{"compound": "ZrGeO4", "space_group": "Cmmm", "system": "(010) facet, 10.0 Å film", "method": "PBEsol", "⟨dNN⟩ [angstrom]": 1.947, "height difference between the highest and lowest nuclei in the film [angstrom]": 9.185, "minimum interatomic distance [angstrom]": 1.860}
{"compound": "PtNiGe2", "space_group": "Pmn21", "system": "(100) facet, 5.4 Å film", "method": "PBEsol", "⟨dNN⟩ [angstrom]": 2.373, "height difference between the highest and lowest nuclei in the film [angstrom]": 3.579, "minimum interatomic distance [angstrom]": 2.300}
{"compound": "ScInGa2O6", "space_group": "P-3m1", "system": "(10-10) facet, 5.7 Å film", "method": "PBEsol", "⟨dNN⟩ [angstrom]": 1.943, "height difference between the highest and lowest nuclei in the film [angstrom]": 4.962, "minimum interatomic distance [angstrom]": 1.799}
{"compound": "CdCl2-type CoCl2", "system": "nanosheet, 3 layers", "method": "rVV10", "⟨dNN⟩ [angstrom]": 2.455, "distance between the outermost atomic planes [angstrom]": 14.09, "mean interlayer distance [angstrom]": 5.701}
{"compound": "InGa3P4", "space_group": "P3m1", "system": "(11-20) facet, 5.9 Å film", "method": "PBE", "⟨dNN⟩ [angstrom]": 2.378, "height difference between the highest and lowest nuclei in the film [angstrom]": 4.642, "minimum interatomic distance [angstrom]": 2.323}
{"compound": "BaPtSi3", "space_group": "I4mm", "system": "(100) facet, 8.8 Å film", "method": "PBEsol", "⟨dNN⟩ [angstrom]": 2.594, "height difference between the highest and lowest nuclei in the film [angstrom]": 6.936, "minimum interatomic distance [angstrom]": 2.357}
{"compound": "TiCuAl2", "space_group": "Imm2", "system": "(100) facet, 4.1 Å film", "method": "PBE", "⟨dNN⟩ [angstrom]": 2.623, "height difference between the highest and lowest nuclei in the film [angstrom]": 2.747, "minimum interatomic distance [angstrom]": 2.464}
{"compound": "delta-WN", "space_group": "P-6m2", "system": "(11-20) surface, 4.3 Å film", "method": "PBE", "⟨dNN⟩ [angstrom]": 2.110, "height difference between the highest and lowest nuclei in the film [angstrom]": 2.701, "minimum interatomic distance [angstrom]": 2.084}
{"compound": "Cu3Al", "space_group": "Pmmn", "system": "(001) surface, 4.6 Å film", "method": "PBE", "⟨dNN⟩ [angstrom]": 2.508, "height difference between the highest and lowest nuclei in the film [angstrom]": 2.655, "minimum interatomic distance [angstrom]": 2.505}
{"compound": "Zr2Au", "space_group": "I4/mmm", "system": "(101) surface, 6.3 Å film", "method": "PBEsol", "⟨dNN⟩ [angstrom]": 2.945, "height difference between the highest and lowest nuclei in the film [angstrom]": 4.736, "minimum interatomic distance [angstrom]": 2.936}
{"compound": "HfCoNiSi2", "space_group": "I-4m2", "system": "(100) surface, 7.4 Å film", "method": "PBEsol", "⟨dNN⟩ [angstrom]": 2.297, "height difference between the highest and lowest nuclei in the film [angstrom]": 5.942, "minimum interatomic distance [angstrom]": 2.180}
{"compound": "HfZrO4", "space_group": "Pc", "system": "(010) facet, 5.0 Å film", "method": "PBEsol", "⟨dNN⟩ [angstrom]": 1.997, "height difference between the highest and lowest nuclei in the film [angstrom]": 4.196, "minimum interatomic distance [angstrom]": 1.938}
{"compound": "zinc-blende GaSb", "space_group": "F-43m", "system": "(110) facet, 11.0 Å film", "method": "PBE", "⟨dNN⟩ [angstrom]": 2.676, "height difference between the highest and lowest nuclei in the film [angstrom]": 9.296, "minimum interatomic distance [angstrom]": 2.657}
{"compound": "6R-CaGe2", "space_group": "R-3m", "system": "(11-20) facet, 4.0 Å film", "method": "PBEsol", "⟨dNN⟩ [angstrom]": 2.559, "height difference between the highest and lowest nuclei in the film [angstrom]": 2.305, "minimum interatomic distance [angstrom]": 2.322}
{"compound": "D019 Mg3Cd", "system": "(10-11) facet, 3.7 Å film", "method": "PBEsol", "⟨dNN⟩ [angstrom]": 2.962, "height difference between the highest and lowest nuclei in the film [angstrom]": 3.150, "minimum interatomic distance [angstrom]": 2.957}
{"compound": "Na2LiGa3S3Se3", "space_group": "P31m", "system": "(10-10) facet, 16.7 Å film", "method": "PBE", "remark": "doubtful: the cells may differ in a second way, such as a distortion that only some of them made, so their differences needn't come from the stated change", "⟨dNN⟩ [angstrom]": 2.426, "height difference between the highest and lowest nuclei in the film [angstrom]": 21.05, "minimum interatomic distance [angstrom]": 2.208}
{"compound": "B2 CuZn", "system": "(110) facet, 12.5 Å film", "method": "PBE", "⟨dNN⟩ [angstrom]": 2.567, "height difference between the highest and lowest nuclei in the film [angstrom]": 10.82, "minimum interatomic distance [angstrom]": 2.556}
{"compound": "TaNbN2", "space_group": "P-6m2", "system": "(11-20) surface, 4.4 Å film", "method": "PBE", "⟨dNN⟩ [angstrom]": 2.105, "height difference between the highest and lowest nuclei in the film [angstrom]": 2.787, "minimum interatomic distance [angstrom]": 2.045}
{"compound": "FeNiB2", "space_group": "Pmn21", "system": "(010) facet, 15.3 Å film", "method": "PBEsol", "remark": "doubtful", "⟨dNN⟩ [angstrom]": 1.946, "height difference between the highest and lowest nuclei in the film [angstrom]": 14.15, "minimum interatomic distance [angstrom]": 1.809}
{"compound": "Sc2InN3", "space_group": "Immm", "system": "(010) facet, 4.5 Å film", "method": "PBEsol", "⟨dNN⟩ [angstrom]": 2.186, "height difference between the highest and lowest nuclei in the film [angstrom]": 2.473, "minimum interatomic distance [angstrom]": 2.142}
{"compound": "CaSrO4", "space_group": "I422", "system": "(100) facet, 12.1 Å film", "method": "PBEsol", "⟨dNN⟩ [angstrom]": 1.814, "height difference between the highest and lowest nuclei in the film [angstrom]": 10.40, "minimum interatomic distance [angstrom]": 1.486}
{"compound": "SrI2", "space_group": "Pnma", "system": "(001) surface, 4.3 Å film", "method": "PBE", "⟨dNN⟩ [angstrom]": 3.192, "height difference between the highest and lowest nuclei in the film [angstrom]": 5.697, "minimum interatomic distance [angstrom]": 3.145}
{"compound": "AuCuSn2", "space_group": "Pnnm", "system": "(010) facet, 14.6 Å film", "method": "PBEsol", "⟨dNN⟩ [angstrom]": 2.659, "height difference between the highest and lowest nuclei in the film [angstrom]": 12.93, "minimum interatomic distance [angstrom]": 2.600}
{"compound": "CrCS", "space_group": "Pmn21", "system": "(100) facet, 7.2 Å film", "method": "PBEsol", "⟨dNN⟩ [angstrom]": 1.778, "minimum interatomic distance [angstrom]": 1.700}
{"compound": "TaSiC2", "space_group": "R3m", "system": "(11-20) facet, 4.8 Å film", "method": "PBEsol", "⟨dNN⟩ [angstrom]": 1.890, "height difference between the highest and lowest nuclei in the film [angstrom]": 3.372, "minimum interatomic distance [angstrom]": 1.815}
{"compound": "In2AlP2As", "space_group": "P3m1", "system": "(11-20) facet, 4.2 Å film", "method": "PBE", "⟨dNN⟩ [angstrom]": 2.441, "height difference between the highest and lowest nuclei in the film [angstrom]": 2.630, "minimum interatomic distance [angstrom]": 2.342}
{"compound": "Sc2Pt3Si2", "space_group": "Pbam", "system": "(010) facet, 8.7 Å film", "method": "PBEsol", "⟨dNN⟩ [angstrom]": 2.529, "height difference between the highest and lowest nuclei in the film [angstrom]": 7.150, "minimum interatomic distance [angstrom]": 2.385}
{"compound": "ThCoSi3", "space_group": "I4mm", "system": "(100) facet, 6.2 Å film", "method": "r²SCAN", "⟨dNN⟩ [angstrom]": 2.396, "height difference between the highest and lowest nuclei in the film [angstrom]": 4.345, "minimum interatomic distance [angstrom]": 2.151}
{"compound": "Ni2Cu2Al3", "space_group": "C2/m", "system": "(001) facet, 17.6 Å film", "method": "PBE", "⟨dNN⟩ [angstrom]": 2.466, "height difference between the highest and lowest nuclei in the film [angstrom]": 16.10, "minimum interatomic distance [angstrom]": 2.318}
{"compound": "rock-salt CdO", "system": "(110) facet, 8.3 Å film", "method": "PBEsol", "⟨dNN⟩ [angstrom]": 2.287, "height difference between the highest and lowest nuclei in the film [angstrom]": 6.494, "minimum interatomic distance [angstrom]": 2.259}
{"compound": "Mg3P2", "space_group": "Pn-3m", "system": "(111) facet, 7.0 Å film", "method": "r²SCAN", "⟨dNN⟩ [angstrom]": 2.505, "height difference between the highest and lowest nuclei in the film [angstrom]": 4.615, "minimum interatomic distance [angstrom]": 2.447}
{"compound": "MgY2C2", "space_group": "P-6m2", "system": "(11-20) facet, 7.5 Å film", "method": "PBEsol", "⟨dNN⟩ [angstrom]": 2.241, "height difference between the highest and lowest nuclei in the film [angstrom]": 5.619, "minimum interatomic distance [angstrom]": 2.056}